{"compound": "InGaZnO4 in the amorphous phase", "system": "O atom (of a hydroxyl; neighbours In at 2.21 Å (which has 6 O), In at 2.22 Å (6 O), Ga at 2.23 Å (5 O); H at 0.965 Å; 0.96 Å from the defect) at interstitial H (charge +1; as a hydroxyl; nearest metals Ga at 2.6 Å, In at 2.7 Å, In at 2.7 Å, Ga at 3.0 Å and Zn at 3.4 Å)", "method": "LAK on r2SCAN geometries", "remark": "such values missed their lab check; a learned potential made the glass; includes a lasting rearrangement of the glass", "quadrupole coupling C_Q of ¹⁷O [MHz]": -6.98, "field-gradient asymmetry η": 0.27}
{"compound": "Hf2Si2O5N2 glass", "system": "reaction Si-N + H2 → Si-H + H-N of one molecule with one Si-N bond, for one 1.71 Å bond between the attacked Si (bound to 2 O, 2 N) and the leaving N (bound to 1 Si, 3 Hf, at 84°, 123° and 134° to the bond), selected for a low-energy transition state", "method": "PBE0-D3(BJ) on r2SCAN+rVV10 geometries", "remark": "a learned potential made the glass; the attacked bond doesn't fully break", "calculated gap of the cell at Γ (in the product) [eV]": 4.78}
{"compound": "Ta(CH3)3Cl2···N2H4 precursor complex on the gas-phase protolysis pathway to Ta(NH2NH)(CH3)2Cl2 + CH4", "system": "multiplicity: singlet", "method": "r2SCAN-D4//ωB97X-D3(BJ)", "remark": "not checked against measurements", "enthalpy at 298 K relative to the separated reactants [kJ/mol]": -53.1}
{"compound": "SiO2(0001) (α-quartz, 9.7 geminal SiOH/nm²)", "system": "etch step (*O)SiF3 + HF(g) + MeOH(g) → *OH + CH3OH(g) + SiF4(g) (HF breaking the last Si-O back bond, with MeOH as the proton's relay; once the site has reacted with 1 HF), simulation box with 1.44 nm² in-plane area", "method": "transition-state theory on RPBE//r2SCAN+rVV10", "remark": "r2SCAN+rVV10 missed its lab check on barriers", "log10 of the rate constant of crossing the barrier in s⁻¹ (from the adsorbed state, 25 °C)": -24.7, "log10 of the rate constant of crossing the barrier in s⁻¹ (from the adsorbed state, 250 °C)": -9.9, "log10 of the rate constant of crossing the barrier in s⁻¹ (from the adsorbed state, 600 °C)": -2.1}
{"compound": "alpha-gallium nitride", "system": "Mn_Ga-Al_Ga pair, charge -1, spin 5/2, about C1 symmetry, nucleus: Mn with 4 N at 2.07 to 2.08 Å, part of the defect and with the most spin", "method": "HSE06", "remark": "transition-metal guests' couplings missed their lab check; the orbital term is left out, and may be large", "principal ⁵⁵Mn hyperfine value (smallest in size) [MHz]": -108, "principal ⁵⁵Mn hyperfine value (middle in size) [MHz]": -108, "principal ⁵⁵Mn hyperfine value (largest in size) [MHz]": -109, "core-polarization part of the isotropic ⁵⁵Mn hyperfine coupling [MHz]": -224}
{"compound": "the reaction cyclo[CCH2CHCHCCHCHCH]* + O* → cyclo[CCHCHCHCCHCHCH]* + OH* on Rh(100)", "method": "r2SCAN+rVV10//rev-vdW-DF2", "remark": "the same calculation in rev-vdW-DF2 missed its lab check", "activation barrier from the separately adsorbed reactants [eV]": 1.12}
{"compound": "(Si, Sn)-codoped t-HfO2 (P42/nmc) with dopants on 6.25% and 6.25% of cation sites, respectively", "system": "relaxed lattice parameters and positions (zero stress), one Hf28Si2Sn2O64 SQS, no configurational averaging", "method": "PBEsol", "remark": "not checked against measurements; the tetragonal cell is distorted, and is tetragonal only on average", "mean optical permittivity": 4.95}
{"compound": "three-coordinated Ge defect (2 × Ge, 1 × O neighbors) near the interface of Ge(001) with HfO2", "system": "0.4 Å into the Ge from interface 2, the lower (001) face of Ge against HfO2, total charge 0, reaction: Ge-H + H′2 → Ge-H′ + HH′", "method": "r2SCAN", "remark": "one path at one site in one model; an end point may not be fully relaxed; more than one step, with one saddle converged; the path dips below its start; only H's modes are counted; not checked against measurements", "zero-point correction to the forward barrier (with hydrogen) [eV]": -0.042, "zero-point correction to the forward barrier (with deuterium) [eV]": -0.030, "zero-point correction to the reverse barrier (with hydrogen) [eV]": -0.043, "zero-point correction to the reverse barrier (with deuterium) [eV]": -0.030, "zero-point correction to the reaction energy (with hydrogen) [eV]": 0.001, "zero-point correction to the reaction energy (with deuterium) [eV]": 0.000}
{"compound": "reconstructed a-Al2O3 surface with F", "system": "one impact of a neutral 50 eV Ar atom, polar angle 0°, aim offset 0.1 Å from the middle of the largest open gap between the top atoms, incoming line 0.39 Å from Al (1.4 Å below top) and 1.55 Å from O (0.9 Å below top), 0 K substrate, depths below the host's highest atom, negative above it", "method": "r2SCAN molecular dynamics", "remark": "one trajectory, not a mean; a learned potential made the glass", "kinetic energy of the slab (at 0.8 fs) [eV]": 0.00, "kinetic energy of the slab (at 5 fs) [eV]": 0.00, "kinetic energy of the slab (at 9.2 fs) [eV]": 0.00, "kinetic energy of the slab (at 13.4 fs) [eV]": 0.09, "kinetic energy of the slab (at 18.6 fs) [eV]": 5.87, "kinetic energy of the slab (at 19.6 fs) [eV]": 10.80}
{"compound": "3R-molybdenum disulfide", "space_group": "R3m, no. 160", "system": "Ir_Mo defect", "method": "HSE06", "remark": "spin-orbit coupling matters here, and is left out; less sure for a partly filled d or f shell", "transition level above valence band (+1/0) [eV]": 0.40, "transition level below conduction band (+1/0) [eV]": 0.89, "transition level above valence band (0/-1) [eV]": 0.81, "transition level below conduction band (0/-1) [eV]": 0.48}
{"compound": "trinickel silicide", "space_group": "Pm-3m, no. 221", "system": "Cu3Au-type (L1_2), tensile loading in the [100] direction, zero transverse and shear stresses", "method": "r2SCAN", "remark": "run without spin, though a magnetic state lies lower at the highest stress", "volume change (at 1% tensile strain) [%]": 0.3, "volume change (at 2.5% tensile strain) [%]": 0.9}
{"compound": "In-Ga-Zn oxide (amorphous, 1:4:1 metal atomic ratio)", "system": "Ga atom (bonded to 4 O; 3.40 Å from the defect) at interstitial H (charge -1; as H on metal; nearest metals Zn at 1.7 Å, In at 1.8 Å, Ga at 2.8 Å, Ga at 2.9 Å and Ga at 3.4 Å)", "method": "r2SCAN", "remark": "such values missed their lab check; a learned potential made the glass; usually not the lowest form at this charge", "quadrupole coupling C_Q of ⁷¹Ga [MHz]": 14.9, "field-gradient asymmetry η": 0.56}